DFT results

Crystal, Space group, System, Theory, Defect formation energy [eV]
TlPO3, P21/c, "neutral O vacancy (site 3 of 3), 40-atom cell, from the pure elements", SevenNet-l3i5 (machine-learned potential), 3.59